We ran HSE06 on the (001) surface of AgBS2 (C2/c) (9.2 Å film) and found that its calculated smallest direct gap is 3.301 eV.
When a germanium atom occupying an aluminum lattice site (GeAl) in tetragonal Al4 Ga3 Sr1 (P4/mmm, tetragonal) (1 out of 16) is calculated with r²SCAN, the average DOS within approximately ±0.4 eV of the Fermi level is 0.251 states/eV per atom.
We ran HSE06 on Fe2Ir (Cmcm) (remark: not the ground state; doubtful: it includes the strain energy of another functional's geometry) and found that its ΔE_f is 0.22 eV/atom.
When the (110) facet of orthorhombic Bi1 Ca1 I1 O2 (Cmcm, orthorhombic) (15.7 Å thick layer) is calculated with PBEsol, the electron affinity is 2.30 eV.
When the (110) surface of CsInBr3 (Fm-3m) (8.0 Å film) is calculated with r²SCAN+rVV10, the IP is 5.99 eV.
When the (010) surface of Cu5Sb (C2/m) (7.5 Å film) is calculated with r²SCAN+SOC (remark: doubtful: it includes the strain energy of another functional's geometry), the surface energy σ is 1.05 J m-2.
We ran HSE06 on tetragonal In6 S12 Se2 Te1 (I4/m, tetragonal) and found that its calculated band gap E_g is 2.38 eV.
We ran PET-MAD-S 1.6 (machine-learned potential) on ZrPtAl (P-62m) (remark: doubtful: it relaxed to a cell whose proportions differ from the given one's by over 8%) and found that its ΔE_f is -1.15 eV/atom.
When a neutral vacancy on the selenium sublattice (VSe) (site 1 of 2) in orthorhombic ordered ScSe0.75S0.25 (Cmmm, orthorhombic) (32-atom supercell) is calculated with HSE06, the average DOS within approximately ±0.4 eV of the Fermi level is 0.401 states/eV per atom.
We ran r²SCAN+rVV10 on a lead atom occupying a gallium lattice site (PbGa) in monoclinic ordered CuGaS1.5Te0.5 (C2, monoclinic) (1 out of 8) (remark: doubtful: the moment doesn't fit the electron count, so bands are partly filled on this k-mesh) and found that its cell spin magnetic moment is 0.879 μB and its maximum atom-resolved spin moment is 0.097 μB.
We ran PBEsol on a platinum atom occupying a gold lattice site (PtAu) (next to 6 Au and 6 Cu) in trigonal Au7 Cu2 (P-31m, trigonal) (1 out of 21) (remark: doubtful) and found that its substitutional energy is -0.17 eV.
We ran PBEsol on a tantalum atom occupying a hafnium lattice site (TaHf) (15-fold site) in orthorhombic Al1 Hf3 N1 (Cmcm, orthorhombic) (1 out of 18) and found that its average DOS within approximately ±0.4 eV of the Fermi level is 0.484 states/eV per atom.
When the (100) surface of KP (P212121) (12.0 Å film) is calculated with PBEsol, the IP is 2.50 eV.
When the (010) facet of monoclinic Hg1 Na1 Se1 (C2/m, monoclinic) (8.0 Å thick layer) is calculated with HSE06, the surface energy σ is 0.19 J m-2.
When the (001) facet of monoclinic Sc1 Se2 (C2/m, monoclinic) (10.4 Å thick layer) is calculated with r²SCAN, the IP is 5.50 eV.
When a (110) film of KNa2P (about 8 Å thick (on the ordered crystal's own axes)) is calculated with HSE06, the calculated smallest direct gap is 0.618 eV.
When B2 BeCu is calculated with r²SCAN+rVV10, the average DOS within approximately ±0.4 eV of the Fermi level is 0.247 states/eV per atom.
When a neutral vacancy on the indium sublattice (VIn) in orthorhombic Cu1 In2 Pd5 (Pbam, orthorhombic) (32-atom supercell) is calculated with PBEsol, the average DOS within approximately ±0.4 eV of the Fermi level is 0.589 states/eV per atom.
We ran PBEsol on the (001) facet of cubic Al2 C1 Nb3 (P4132, cubic) (3.5 Å thick layer) and found that its calculated band gap E_g is 0.00 eV.
We ran HSE06 on a cadmium atom occupying a manganese lattice site (CdMn) in AlB2-type MnB2 (1 out of 8) and found that its average DOS within approximately ±0.4 eV of the Fermi level is 0.163 states/eV per atom, its spin polarization near the Fermi level is -19.27 %, its cell spin magnetic moment is 4.307 μB and its maximum atom-resolved spin moment is 3.894 μB.
When NbSe2Cl2 (P-1) is calculated with PBEsol+DMFT, the largest persistent d-electron local moment in the paramagnet is 0.048 μB and the largest unscreened (instantaneous) d-shell local moment is 1.580 μB.
We ran HSE06 on a neutral Cr-on-B antisite in Cr3B2 (P4/mbm) (30-atom cell, B-rich) (remark: doubtful: it includes the strain energy of another functional's geometry) and found that its ΔE_f is 4.56 eV.
When the (100) facet of tetragonal In3 Ru1 (P42/mnm, tetragonal) (17.5 Å thick layer) is calculated with vdW-DF2 (remark: doubtful: it includes the strain energy of another functional's geometry), the surface energy σ is 0.97 J m-2.
We ran PBEsol on tetragonal Ag1 Cu1 Ti2 Zr2 (P4mm, tetragonal) and found that its density is 7.047 g cm⁻³, its mean nearest-neighbour distance is 2.771 angstrom, its mean bond length at the Ag site for 14-fold coordination is 3.035 angstrom and its mean bond length at the Cu site for 14-fold coordination is 3.010 angstrom.
We ran PBEsol on the (001) facet of monoclinic Gd1 S2 (P21/c, monoclinic) (15.5 Å thick layer) and found that its net spin moment is 2.33 μB per atom.
We ran LDA on Ti5W (Cmmm) and found that its average DOS within approximately ±0.4 eV of the Fermi level is 1.508 states/eV per atom.
When neutral nitrogen in an interstitial position (N_i) in tetragonal Al6 Mo1 Ti1 (P4/mmm, tetragonal) (supercell size: 32 atoms, reference: pure elements) is calculated with LDA (remark: doubtful: it includes the strain energy of another functional's geometry), the ΔE_f is -0.92 eV.
We ran r²SCAN on Cd substituting for Nb in Nb2C (P-3m1) (1 in 18) and found that its average DOS within approximately ±0.4 eV of the Fermi level is 0.393 states/eV per atom.
When neutral boron in an interstitial position (B_i) in rhombohedral Ga1 Sb3 Te4 Y8 (R-3m, rhombohedral) (supercell size: 32 atoms, reference: pure elements) is calculated with PBEsol, the ΔE_f is 1.89 eV.
When tetragonal Ac1 O1 P1 Zn1 (P4/nmm, tetragonal) is calculated with PBEsol+U, the harmonic average of the effective mass of holes over crystal directions is 0.395 mₑ.
We ran r²SCAN on triclinic As1 N1 Ni2 Sb1 Sr2 (P1, triclinic) and found that its average DOS within approximately ±0.4 eV of the Fermi level is 0.567 states/eV per atom and its alloy formation enthalpy from the C2/m parent compounds Sr2Ni2As2N and Sr2Ni2Sb2N is 18.15 meV atom⁻¹.
We ran sX-LDA on a (100) film of SrS3 (about 13 Å thick, with Te for the outermost S) and found that its calculated band gap E_g is 1.63 eV.